Computed values

clean ruthenium (0001) surface, reaction Ru(tmm)(CO)3 → C7H5O3Ru* + H* (by C-H scission; Ru(tmm)(CO)3 = tricarbonyl(trimethylenemethane)ruthenium) at a full inhibitor layer of CF3COOH (bound by CF3COOH → C2O2F3* + ½ H2; 6.3 per nm²), lateral cell area 1.57 nm², under 10 Pa of gas by transition-state theory on optB88-vdW//r2SCAN+rVV10 (remark: not checked against measurements; a surface atom is drawn up, over an unknown barrier; from a constrained structure, not a true saddle; the final products' energy is unknown; the inhibitors move aside, over an unknown barrier; with estimated vibrations) => log10 of the net turnover frequency in s⁻¹ at 150 °C, neglecting competing reactions -77.6, log10 of the net turnover frequency in s⁻¹ at 250 °C, neglecting competing reactions -63.0, log10 of the net turnover frequency in s⁻¹ at 350 °C, neglecting competing reactions -53.1
amorphous Ta₂O₅ with 4.7×10¹⁴ OH/cm², reaction Hf(NO3)4 → Hf(NO3)3* + NO3* (with one of the surface's OH pulled off it and onto the Hf), lateral cell area 1.27 nm², under 10 Pa of gas by transition-state theory on r2SCAN+rVV10 (remark: this method missed its lab check on sticking probabilities; one patch of a glass that a learned potential made; the product can fall back, so it assumes a further step that takes 1 s; the slab has a lower form; with estimated vibrations) => log10 of the net turnover frequency in s⁻¹ at 150 °C, neglecting competing reactions -6.2, log10 of the net turnover frequency in s⁻¹ at 250 °C, neglecting competing reactions -5.0, log10 of the net turnover frequency in s⁻¹ at 350 °C, neglecting competing reactions -4.1, log10 of the net turnover frequency in s⁻¹ at 450 °C, neglecting competing reactions -3.8
amorphous SiO₂ with 4.1×10¹⁴ OH/cm², reaction O-H* + RuCp2 → O-Ru(C5H5)* + CpH (RuCp2 = bis(cyclopentadienyl)ruthenium) at a full inhibitor layer of acetic acid (bound by AcOH + OH* → C2H3O2* + H2O; 3.4 per nm²), lateral cell area 1.45 nm², under 10 Pa of gas by transition-state theory on ωB97M-V//r2SCAN+rVV10 (remark: not checked against measurements; an unconfirmed saddle; one patch of a glass that a learned potential made; the separated products may be too high; the slab has a lower form; with estimated vibrations) => log10 of the net turnover frequency in s⁻¹ at 150 °C, neglecting competing reactions -34.3, log10 of the net turnover frequency in s⁻¹ at 250 °C, neglecting competing reactions -27.9, log10 of the net turnover frequency in s⁻¹ at 350 °C, neglecting competing reactions -23.5
amorphous HfO₂ with 6.7×10¹⁴ OH/cm², reaction [C4H9S]* + Ru(EtCp)2 → EtCp* + [C4H9S]Ru(EtCp) (Ru(EtCp)2 = bis(ethylcyclopentadienyl)ruthenium) at a full inhibitor layer of butanethiol (bound by BuSH + OH* → C4H9S* + H2O; 3.3 per nm²), less one molecule per cell,, lateral cell area 1.19 nm², under 10 Pa of gas by transition-state theory on optB88-vdW//r2SCAN+rVV10 (remark: not checked against measurements; a lower path may exist; from a constrained structure, not a true saddle; one patch of a glass that a learned potential made; the constraint may raise the top; the separated products may be too high; the true top may be higher; with estimated vibrations) => log10 of the net turnover frequency in s⁻¹ at 150 °C, neglecting competing reactions -33.6, log10 of the net turnover frequency in s⁻¹ at 250 °C, neglecting competing reactions -27.0, log10 of the net turnover frequency in s⁻¹ at 350 °C, neglecting competing reactions -23.0
amorphous Si3N4 with 4.3 NH2 and 4.3 NH per nm², reaction N-H* + HfCp(NMe2)3 → N-Hf(C5H5)(NMe2)2* + HNMe2 (HfCp(NMe2)3 = (cyclopentadienyl)tris(dimethylamido)hafnium) at a full inhibitor layer of trichloro(propyl)silane (bound by Si(nPr)Cl3 + H* → SiC3H7Cl2* + HCl; 2.6 per nm²), 1.16 nm² cell, gas at 10 Pa by transition-state theory on HSE06-D3(BJ)//r2SCAN+rVV10 (remark: not checked against measurements; from a constrained structure, not a true saddle; its edge-sharing tetrahedra may be unusually reactive; one patch of a glass that a learned potential made; the final products' energy is unknown; the slab has a lower form; with estimated vibrations) => log10 of the net turnover frequency in s⁻¹ at 150 °C, neglecting competing reactions -36.5, log10 of the net turnover frequency in s⁻¹ at 250 °C, neglecting competing reactions -30.3, log10 of the net turnover frequency in s⁻¹ at 350 °C, neglecting competing reactions -26.1
amorphous Al₂O₃ with 7.2×10¹⁴ OH/cm², reaction O-H* + MoOCl4 → O-MoOCl3* + HCl at a full inhibitor layer of ethanol (bound by EtOH + OH* → C2H5O* + H2O; 5.4 per nm²), lateral cell area 1.11 nm², under 10 Pa of gas by transition-state theory on rev-vdW-DF2//r2SCAN+rVV10 (remark: not checked against measurements; an unconfirmed saddle; one patch of a glass that a learned potential made; the separated products may be too high; the slab has a lower form; with estimated vibrations) => log10 of the net turnover frequency in s⁻¹ at 250 °C, neglecting competing reactions -1.4, log10 of the net turnover frequency in s⁻¹ at 400 °C, neglecting competing reactions -1.1, log10 of the net turnover frequency in s⁻¹ at 550 °C, neglecting competing reactions -0.8
bare Cu(111), reaction Hf(NEtMe)4 → C12H31HfN4* + H* (by C-H scission; Hf(NEtMe)4 = tetrakis(ethylmethylamido)hafnium) at a full inhibitor layer of 3-hexyne (bound by hexyne → C6H9* + ½ H2; 2.7 per nm²), 1.48 nm² cell, gas at 10 Pa by transition-state theory on rev-vdW-DF2//r2SCAN+rVV10 (remark: not checked against measurements; a product has no bond to the surface, and might desorb; an unconfirmed saddle; assumes that the H is carried off; the inhibitors move aside, over an unknown barrier; with estimated vibrations) => log10 of the net turnover frequency in s⁻¹ at 150 °C, neglecting competing reactions -14.5, log10 of the net turnover frequency in s⁻¹ at 250 °C, neglecting competing reactions -12.6, log10 of the net turnover frequency in s⁻¹ at 350 °C, neglecting competing reactions -11.2
clean tungsten (110) surface, reaction [C2H5O]* + Hf(NMe2)4 → NMe2* + [C2H5O]Hf(NMe2)3 (Hf(NMe2)4 = tetrakis(dimethylamido)hafnium) at a full inhibitor layer of ethanol (bound by EtOH → C2H5O* + ½ H2; 6.7 per nm²), lateral cell area 1.48 nm², under 10 Pa of gas by transition-state theory on optB88-vdW//r2SCAN+rVV10 (remark: not checked against measurements; an inhibitor lifts off the surface, over an unknown barrier; an unconfirmed saddle; the separated products may be too high; with estimated vibrations) => log10 of the net turnover frequency in s⁻¹ at 150 °C, neglecting competing reactions -25.8, log10 of the net turnover frequency in s⁻¹ at 250 °C, neglecting competing reactions -22.2, log10 of the net turnover frequency in s⁻¹ at 350 °C, neglecting competing reactions -19.7
amorphous TiO2 with 4.1 OH per nm², reaction O-H* + Ru(tmm)(CO)3 → O-Ru(CO)3(tmm·H)* (Ru(tmm)(CO)3 = tricarbonyl(trimethylenemethane)ruthenium) at a full inhibitor layer of acetic acid (bound by AcOH + OH* → C2H3O2* + H2O; 4.1 per nm²), less one molecule per cell,, 1.46 nm² cell, gas at 10 Pa by transition-state theory on HSE06-D3(BJ)//r2SCAN+rVV10 (remark: not checked against measurements; one patch of a glass that a learned potential made; the product can fall back, so it assumes a further step that takes 1 s; with estimated vibrations) => log10 of the net turnover frequency in s⁻¹ at 150 °C, neglecting competing reactions -4.5, log10 of the net turnover frequency in s⁻¹ at 250 °C, neglecting competing reactions -4.8, log10 of the net turnover frequency in s⁻¹ at 350 °C, neglecting competing reactions -6.2
hydroxylated monoclinic ZrO2(-111), with 4.5 bridging OH per nm², reaction O-H* + HfCl4 → O-HfCl3* + HCl at a full inhibitor layer of trimethoxy(propyl)silane (bound by Si(nPr)(OMe)3 + H* → SiC5H13O2* + CH4O; 2.3 per nm²), less one molecule per cell,, 1.33 nm² cell, gas at 10 Pa by transition-state theory on ωB97M-V//r2SCAN+rVV10 (remark: not checked against measurements; no saddle was found; the products lie above the transition state; with estimated vibrations) => log10 of the net turnover frequency in s⁻¹ at 150 °C, neglecting competing reactions 1.0, log10 of the net turnover frequency in s⁻¹ at 250 °C, neglecting competing reactions 3.6, log10 of the net turnover frequency in s⁻¹ at 350 °C, neglecting competing reactions 4.1
bare (001) face of TiSi₂ in the C54 structure (Strukturbericht notation), reaction [C4H9S]* + MoCl5 → Cl* + [C4H9S]MoCl4 at a full inhibitor layer of butanethiol (bound by BuSH → C4H9S* + H*; 5.1 per nm²), less one molecule per cell,, lateral cell area 1.57 nm², under 10 Pa of gas by transition-state theory on r2SCAN+rVV10 (remark: not checked against measurements; no saddle was found; the products lie above the transition state; the slab has a lower form; with estimated vibrations) => log10 of the net turnover frequency in s⁻¹ at 250 °C, neglecting competing reactions -2.6, log10 of the net turnover frequency in s⁻¹ at 400 °C, neglecting competing reactions 2.3, log10 of the net turnover frequency in s⁻¹ at 550 °C, neglecting competing reactions 4.0
clean (100) surface of TiN, reaction MoO2Cl2 → MoO2Cl* + Cl* at a full inhibitor layer of HCOOH (bound by HCOOH → CHO2* + ½ H2; 5.6 per nm²), less one molecule per cell,, lateral cell area 1.78 nm², under 10 Pa of gas by transition-state theory on rev-vdW-DF2//r2SCAN+rVV10 (remark: not checked against measurements; from a constrained structure, not a true saddle; the product can fall back, so it assumes a further step that takes 1 s; with estimated vibrations) => log10 of the net turnover frequency in s⁻¹ at 250 °C, neglecting competing reactions 1.0, log10 of the net turnover frequency in s⁻¹ at 400 °C, neglecting competing reactions -2.3, log10 of the net turnover frequency in s⁻¹ at 550 °C, neglecting competing reactions -4.4